Computed values

r2SCAN ΔSCF predicts that an In atom (with a share of the trapped electrons; neighbours O at 2.10, 2.14, 2.21 and 2.57 Å; nearest metal Ga at 2.67 Å; 1.56 Å from the defect) at an O vacancy with one H 2.0 Å away (charge -1; as H on metal; the missing O was bonded to 1 In and 2 Ga; the metals nearest to the vacant site are Ga at 1.5 Å, In at 1.6 Å, Ga at 2.3 Å, Ga at 3.3 Å and Zn at 3.6 Å) in amorphous multicomponent oxide with In, Ga and Zn cations in a mole ratio of 1:4:1 (remark: not checked against measurements; a learned potential made the glass; metals trap two of the electrons, and in HSE06 such forms are almost never as stable as charge +1; without the cell's charged background, about 0.2 eV higher per unit of positive charge) has an indium 3d core-level binding energy minus its mean value in the film without defects of -0.35 eV. r2SCAN+rVV10 gives ClF₃ on fluorinated r-SnO₂(110) with terminal and bridging F densities of 4.7 and 4.7 nm⁻² (associative (non-dissociative) adsorption at 0.78 nm⁻²) an energy cost of deforming the surface to its adsorbed geometry of 0.91 eV, an adsorbate deformation energy of 0.51 eV, an adsorbate-surface interaction energy E_int at the adsorbed geometry of -1.95 eV, an adsorption energy contribution from nonlocal vdW correlation of -0.25 eV, a change in zero-point vibrational energy on adsorption of 0.04 eV and a highest normal-mode wavenumber of the adsorbate in the harmonic approximation of 744 cm-1. r2SCAN on HSE06 geometries gives a pair made of substitutional magnesium on the silicon site and a silicon-on-carbon antisite (Mg_{Si}–Si_{C}) in 4H-carborundum (4H polytype, charge +1, spin 1/2, on the hexagonal site of Si and the quasi-cubic site of C, about Cs symmetry, nucleus: Si with 3 C at 1.86 to 1.89 Å and 1 Si at 2.47 Å, 2.47 Å from the atom with the most spin, mean of 2 alike) (remark: this charge is never the stable one; the isotropic part lacks core polarization) an A_iso(²⁹Si) of -113 MHz and a b(²⁹Si) (A∥ = a + 2b) of -22.2 MHz. r2SCAN+rVV10 gives Ruddlesden-Popper Sr5Zr4O13 (stress-free) (remark: not checked against measurements) a ΔE vs. 4 SrZrO₃ (perovskite) + 1 SrO (rock salt) of 128.5 meV per formula unit. HSE06 predicts that a pair made of substitutional lanthanum on the hafnium site and substitutional sulfur on the oxygen site (La_{Hf}–S_{O}) in monoclinic hafnium dioxide (charge 0, spin 1/2, on the O site with 3 Hf at a mean 2.08 Å, about C1 symmetry, nucleus: Hf with 6 O at 2.05 to 2.20 Å and 1 S at 2.49 Å, 2.49 Å from the atom with the most spin) (remark: this charge is never the stable one; the isotropic part lacks core polarization) has a smallest-magnitude principal value of the ¹⁷⁷Hf hyperfine tensor of -10.7 MHz, a ¹⁷⁷Hf A-tensor eigenvalue of intermediate magnitude of -11.7 MHz and a ¹⁷⁷Hf principal hyperfine coupling constant (largest in magnitude) of -13.1 MHz. HSE06 ΔSCF on r2SCAN+rVV10 geometries gives a Cl atom (in Cl2P; bonded to P, and to Zr of the surface; one of 2 alike) of reacted PCl3 (split into Cl2P (on O and Zr) and Cl (on Zr)) on bare monoclinic ZrO2(-111) (coverage 0.75 per nm²) (remark: not checked against measurements; other products may be lower) a Cl 2p3/2 XPS chemical shift referenced to the Cl atom bonded to P in the free PCl₃ molecule of -1.66 eV. DD-PBE0 on HSE06 geometries gives a pair made of substitutional oxygen on the phosphorus site and substitutional silicon on the gallium site (O_{P}–Si_{Ga}) in 3C-gallium(III) phosphide (q = -1, S = 1/2, approximately C1 symmetry) (remark: this charge is never the stable one) a N↑ − N↓ summed over all Ga atoms of 0.58 electrons, a N↑ − N↓ summed over all O atoms of 0.03 electrons, a N↑ − N↓ summed over all P atoms of 0.38 electrons and a N↑ − N↓ summed over all Si atoms of 0.01 electrons. HSE06 at r2SCAN's lattice gives a pair made of substitutional phosphorus on the tellurium site and the hydrogen interstitial (P_{Te}–Hᵢ) in cubic zinc telluride (C3v-symmetric defect, net charge 0) (remark: the defect has a further local mode, which wasn't calculated) a P–H bond length at the defect (64-site supercell, single k-point) of 1.426 angstrom.